| formula | space group | case | functional | remark | result |
|---|---|---|---|---|---|
| amorphous Al2O3 with 7.2 F per nm² | - | reaction Al* + 3 F* + Al(CH3)3(g) → Al vacancy + AlF2(CH3)(g) + AlF(CH3)2(g) at a top Al atom (originally bonded to 2 O and 2 F), 1.11 nm² cell | HSE06-D3(BJ)//r2SCAN+rVV10 | r2SCAN+rVV10 missed its lab check on which materials etch; one patch of a glass that a learned potential made; the surface is metastable, as it has a lower form | overall reaction energy, normalized per atom removed 2.80 eV |
| amorphous HfO2 with 6.7 OH per nm² | - | reaction O-H* + MoCl5 → O-MoCl4* + HCl at a full inhibitor layer of aniline (bound by aniline + OH* → C6H6N* + H2O; 4.2 per nm²), 1.19 nm² cell | HSE06-D3(BJ)//r2SCAN+rVV10 | not checked against measurements; one patch of a glass that a learned potential made; the adsorbed precursor is ionized, so this holds only at about one per cell | ΔE‡ (from the adsorbed state) 2.34 eV |
| a-InGaZnO$_4$ obtained at a quenching rate of 3 K ps⁻¹ | - | In atom (bonded to 6 O; 3.51 Å from the defect) at an O vacancy holding one H (charge -1; as H on metal; the missing O was bonded to 2 Ga and 2 Zn; nearest metals Zn at 1.3 Å, Zn at 1.6 Å, Ga at 2.3 Å, In at 2.8 Å and Ga at 3.2 Å) | DFT-r2SCAN | such values missed their lab check, which had only other elements; a learned potential made the glass; it may ionize in a larger cell; metals trap two of the electrons, and in HSE06 such forms are almost never as stable as charge +1 | quadrupole coupling constant C_Q of ¹¹⁵In -226 MHz; η (EFG) 0.72 |
| gaseous SnBr | - | name: tin monobromide | B2GP-PLYP-D3(BJ)//ωB97X-D3(BJ) | not checked against measurements | VIE 7.10 eV; adiabatic ionisation energy 7.05 eV; E(neutral) − E(anion) with both at the neutral equilibrium geometry 1.21 eV; adiabatic electron affinity 1.36 eV; vertical detachment energy of the anion 1.44 eV |
| reaction MoO2Br2* + SiH3* → MoO2Br* + SiH3Br* on Si-terminated hexagonal MoSi2(10-11) | - | - | RPBE//rev-vdW-DF2 | - | activation barrier from reactants adsorbed at infinite separation 1.44 eV |
| Al(CH$_3$)$_2$Br(ads) → Al(CH$_3$)$_2$(ads) + Br(ads) on Al-terminated γ-TiAl(110) | - | - | harmonic transition-state theory on r2SCAN+rVV10//rev-vdW-DF2 | the same calculation in rev-vdW-DF2 missed its lab check on barriers; the slab's lower magnetic state isn't used | log10 of the forward rate constant in s⁻¹ at 200 °C 9.8; log10 of the forward rate constant in s⁻¹ at 300 °C 10.7; log10 of the forward rate constant in s⁻¹ at 400 °C 11.3; log10 of the reactive sticking coefficient at 300 °C 0.0 |
| amorphous oxide with a metal composition of In:Ga:Zn = 1:3:6 | - | O atom (bonded to 1 Ga and 2 Zn; 3.47 Å from the defect) at interstitial H (charge -1; as H on metal; nearest metals Ga at 1.6 Å, In at 2.4 Å, Zn at 2.9 Å, Ga at 2.9 Å and Ga at 3.0 Å) | DFT-r2SCAN | such values missed their lab check; a learned potential made the glass; usually not the lowest form at this charge | ¹⁷O quadrupole coupling C_Q (eQV_zz/h) 4.80 MHz; η (EFG) 0.38 |
| amorphous In-Ga oxide (In:Ga = 1:2) | - | Ga atom (bonded to 4 O; to 5 O without the defect; 3.27 Å from the defect) at an O vacancy holding two H (charge 0; as two H on metals; the missing O was bonded to 1 In and 2 Ga; nearest metals Ga at 1.9 Å, In at 2.4 Å, In at 3.1 Å, Ga at 3.3 Å and Ga at 3.4 Å) | LAK on r2SCAN geometries | such values missed their lab check; a learned potential made the glass; includes a lasting rearrangement of the glass | quadrupole interaction constant C_Q of the ⁷¹Ga nucleus 14.3 MHz |
| slab model of the orthorhombic Pca21 HfO$_2$ (001) surface (free-standing, 6 cation layers) | - | polar axis c, 1×2 cell, with 2 × (OH⁻ added on the positive face and H⁺ added on the negative face), doped with 1 La for Hf and 1 F for O per 52 Å² cell, dopants in the outermost cation layer at the polarization's positive face | PBEsol on r2SCAN+rVV10 geometries | the same calculation in r2SCAN+rVV10 missed its lab check | segregation energy relative to the film center (negative if favorable) -1.288 eV per La |
| TiN(111), with a full layer of O in the places of the next N | - | band of the symmetric Ti-O stretch of O bonded to three Ti (mixed with the motion of the slab's own bonds; the 2nd highest in wavenumber of 3 such; 11 modes per cell), simulation cell of 0.9 nm² | DFT-PBEsol | an idealized termination | avg. bond length (stretching bonds) 1.959 angstrom |
| an isolated pair of neutral Ne and V atoms | - | lowest electronic state found, spin-unrestricted | scalar-relativistic r2SCAN | - | S² expectation value at an internuclear distance of 1.5 Å 8.75; S² expectation value at an internuclear distance of 1.6 Å 8.75; S² expectation value at an internuclear distance of 1.8 Å 8.75; S² expectation value at an internuclear distance of 2 Å 8.75; S² expectation value at an internuclear distance of 2.2 Å 8.75; S² expectation value at an internuclear distance of 2.4 Å 8.75 |
| the reaction 2 Co(CH2CHCH2)(CO)3(g) + 1/2 Si2Cl6(g) + 5/2 H2(g) → Co2Si(s) + 3/2 CH3CHCH2(g) + 3/4 C2H4(g) + 6 CO(g) + 3 HCl(g) | - | - | rev-vdW-DF2 | this method missed its lab check, putting depositions too far uphill | ΔE$_{el}$ for the reaction 5.26 eV; Gibbs reaction energy at 200 °C, all gases at 1 bar each 0.55 eV; Gibbs reaction energy at 300 °C, all gases at 1 bar each -0.38 eV; Gibbs reaction energy at 400 °C, all gases at 1 bar each -1.29 eV |
| amorphous oxide with a metal composition of In:Ga:Zn = 2:1:2 | - | O atom (bonded to 2 In and 1 Zn; 3.53 Å from the defect) at interstitial H (charge -1; as a hydroxyl; nearest metals Zn at 2.6 Å, In at 2.7 Å, In at 2.7 Å, In at 2.8 Å and Zn at 3.0 Å) | DFT-r2SCAN | such values missed their lab check; a learned potential made the glass; metals trap two of the electrons, and in HSE06 such forms are almost never as stable as charge +1; includes a lasting rearrangement of the glass; the sign means little, as η is near 1 | ¹⁷O quadrupole coupling C_Q (eQV_zz/h) -5.10 MHz; η (EFG) 0.96 |
| Ti$_4$O$_7$ | P$\bar{1}$, No. 2 | - | r2SCAN+rVV10//rev-vdW-DF2 | not checked against measurements; open d shells are described poorly without a U | harmonic formation enthalpy at 298 K relative to solid Ti and gaseous O$_2$ at 1 bar -3.320 eV per atom |
| F solute atom at the Σ3 (112) symmetric tilt grain boundary about [1$\bar{1}$0] in fcc Rh | - | most energetically favourable interstice, solute density of one atom per 0.71 nm² | DFT-r2SCAN | this method missed its lab check | energy of the segregated solute minus that of the solute on a substitutional site in bulk Rh -0.65 eV |
| TiN(001)/a-SiO$_2$/TiN(001) stack with 1.7 extra O atoms per nm² | - | Si atom (bonded to 4 O at 1.60 to 1.68 Å; 3.3 Å into the amorphous SiO2 from the electrode's outer plane) in a stack | r2SCAN ΔSCF | atoms' shifts narrowly missed their lab check; one small model of the interface; the shift's zero is unsure by a few tenths of an eV; the frozen core made Si's shifts 12% too large in test molecules | Si 2p binding energy shift relative to the average in amorphous SiO$_2$ at 3 to 5.5 Å from the metal 0.36 eV |
| amorphous In-Zn oxide (In:Zn = 2:1) | - | O atom (bonded to 3 In and 1 Zn; 3.58 Å from the defect) at an O vacancy (charge +2; the missing O was bonded to 3 In; nearest metals In at 2.1 Å, In at 2.6 Å, In at 3.4 Å, In at 3.5 Å and In at 3.5 Å) | HSE06 on r2SCAN geometries | such values missed their lab check; a learned potential made the glass | ¹⁷O quadrupole coupling C_Q (eQV_zz/h) 5.15 MHz |
| bare CoSi2(111), ending in a Si-Co-Si trilayer | - | C atom (in CF; bonded to F, and to 2 Si and 2 Co of the surface) of reacted CF2 (split into CF (on Co and Si) and F (on Si)), coverage 0.91 per nm² | r2SCAN ΔSCF on r2SCAN+rVV10 geometries | its lab check passed, but had no case like this; other products may be lower | C 1s core-level binding energy relative to E$_F$ (calibrated against one experimental peak) 284.62 eV |
| atomic fluorine on the Ru/Si-terminated (110) face of CsCl-structured RuSi | - | A = 0.97 nm² | rev-vdW-DF2 | the surface itself rearranges; at best metastable in rev-vdW-DF2; lies above a mixture of thinner and denser layers in rev-vdW-DF2; may be far too high, as forms that rebuild the surface were set aside | work function at a coverage of 14.4 per nm² 6.98 eV; mean Bader partial charge summed over each adsorbate, at 14.4 adsorbates per square nanometer -0.82 e; work function at a coverage of 15.4 per nm² 6.97 eV; mean Bader partial charge summed over each adsorbate, at 15.4 adsorbates per square nanometer -0.83 e |
| gas-phase electron-impact dissociative ionization e + SbO$_2$Cl → SbOCl⁺ + O + 2e | - | - | CCSD(T)//ωB97X-D3(BJ) | not checked against measurements | 0 K thermochemical threshold energy 12.40 eV |
| Co(iPr-dad)2 adsorbed on Co/Si-terminated CoSi(100) precovered with 20.5 Co per nm² | - | 1.56 nm² cell, iPr-dad: 1,4-diisopropyl-1,4-diazabutadiene | RPBE//rev-vdW-DF2 | the same calculation in rev-vdW-DF2 missed its lab check on clean surfaces; may include the slab's own magnetism; it binds differently on the clean surface | adsorption energy penalty vs. the clean surface (positive = weaker binding) -1.04 eV |
| Σ17 (410)[001] symmetric tilt grain boundary in bcc Ta | - | - | r2SCAN + Landauer transport | this method missed its lab check | RA 0.619 fΩ m²; mean electron reflectivity 52.2 %; Landauer conductance per unit cross-sectional area 0.8438 ×10¹⁵ S/m² |
| beta-Ga2O3 | C2/m | W on Ga's site, charge +2, spin 1/2, on the Ga site with 6 O at a mean 2.00 Å, about Cs symmetry, nucleus: Ga with 6 O at 1.90 to 2.12 Å, 3.14 Å from the atom with the most spin, mean of 2 alike | r2SCAN on HSE06 geometries | - | ⁶⁹Ga quadrupolar coupling constant C$_Q$ 13.1 MHz; net spin within the atom's Voronoi cell 0.017 electrons |
| the reaction W((CH3)3CN)2(N(CH3)2)2(g) + Si2H6(g) → WSi2(s) + 2 CH3C(CH2)CH3(g) + 2 CH3NCH2(g) + 2 H2(g) + 2 NH3(g) | - | - | ωB97M-V with measured sublimation enthalpies and rev-vdW-DF2's formation energy of the solid | this method missed its lab check | ΔH(298 K) of reaction 0.20 eV |
| gaseous WH2F | - | name: fluorodihydridotungsten | ωB97M-V//ωB97X-D3(BJ) | - | W 5d component of the MO emptied upon vertical ionization 83 %; F 2p component of the MO emptied upon vertical ionization 9 %; proportion of the orbital vacated on vertical ionisation lying outside the occupied shells of the free atoms 5 %; rms radius of the orbital vacated by ionization without geometry relaxation 1.3 angstrom |
| wurtzite CoO(0001) with 5.7 bridging OH per nm² (a model of cobalt's native oxide) versus methylated amorphous SiO2 (a model of SiOCH), with 2.8 Si-CH3 and 1.4 OH per nm² | - | initial uptake of bis(ethylcyclopentadienyl)ruthenium after the inhibitor acetic acid (100 Pa; a layer with a one-molecule gap in each cell wherever it stays, which leaves SiOCH with none), precursor gas at 10 Pa | transition-state theory on optB88-vdW//r2SCAN+rVV10 (no better than guessing on published processes) | r2SCAN+rVV10 missed its lab check on sticking probabilities; first steps on ideal surfaces, not a film's selectivity; one patch of a glass that a learned potential made; the limits are for a further step that takes 1 s or no time; the slab may have a lower form; this approach missed its lab check on selectivity; this method nearly closes the oxide's gap; uptake on SiOCH may be too high; uptake on oxidised Co may be too low | lower bound of log10 of the oxidized-Co-to-SiOCH uptake-rate ratio at 150 °C -6.3; upper end of the estimated range of log10 of the oxidized Co to SiOCH uptake rate ratio at 150 °C -2.6 |
| TiSi$_2$ | Cmcm, No. 63 | point defect W$_{Si}$, Si site, Wyckoff 4c, nearest neighbor Si, d$_{NN}$ = 2.38 Å | r2SCAN + defect scattering theory | not checked against measurements | orientationally averaged specific residual resistivity (dilute limit) 38.2 μΩ cm per at.%; dilute-limit defect resistivity per at.% for current along a 29.4 μΩ cm per at.%; Δρ$_0$,b/c in the dilute limit 61.9 μΩ cm per at.%; dilute-limit defect resistivity per at.% for current along c 23.4 μΩ cm per at.% |
| bare Cu(111) slab | - | reaction HfCp(NMe2)3 → C11H22HfN3* + H* (by C-H scission; HfCp(NMe2)3 = (cyclopentadienyl)tris(dimethylamido)hafnium) at a full inhibitor layer of ethanethiol (bound by EtSH → C2H5S* + ½ H2; 6.1 per nm²), less one molecule per cell,, supercell area of 1.48 nm² | r2SCAN+rVV10 | not checked against measurements; a product has no bond to the surface, and might desorb; the inhibitors move aside, over an unknown barrier | reaction energy with the products still adsorbed, referenced to the separated reactants 0.26 eV |
| borophosphosilicate glass with three B and two P to 14 Si (modelled as Si28B6P4O75) | - | one H2 molecule, at one cell's bottleneck, in a ring of 5 Si, 1 B, 1 P and 7 O atoms, centred 2.27 Å from the nearest atom of the undisturbed glass, closest contact H to O 2.39 Å | r2SCAN+rVV10 | not checked against measurements; the glass is a bond-switching model; one of the path's saddles is unconfirmed, so the barrier may be too low | bottleneck energy of the easiest permeation path through the glass, relative to the permeant in vacuum 0.17 eV; diffusion barrier (highest point on the lowest-barrier path through the glass, relative to the lowest-energy site) 0.30 eV; ZPE correction to the permeation barrier 0.11 eV |
| dissociative electron ionisation of an isolated WO(OH)2 molecule giving neutral W(OH)2, O⁺ and 2 outgoing electrons | - | - | r2SCAN-D4//ωB97X-D3(BJ) | not checked against measurements; a ground state's spin is unsure | 0 K thermochemical threshold energy 21.70 eV |
| bare W(110) slab | - | reaction PhPO3H2 → C6H6O3P* + H* (by C-H scission; PhPO3H2 = phenylphosphonic acid), supercell area of 1.13 nm² | optB88-vdW//r2SCAN+rVV10 | r2SCAN+rVV10 missed its lab check on barriers | ΔE‡ (from the adsorbed state) 0.95 eV; transition-state energy referenced to the reactants at infinite separation -2.61 eV |
| AlH3(N(CH3)3) adsorbed on Al/Ni-terminated NiAl(110) precovered with 1.2 iPr-amd per nm² | - | 1.64 nm² cell, iPr-amd: N,N'-diisopropylacetamidinate | RPBE//rev-vdW-DF2 | the same calculation in rev-vdW-DF2 missed its lab check on clean surfaces | adsorption energy E$_{ads}$ (negative = bound) -0.30 eV |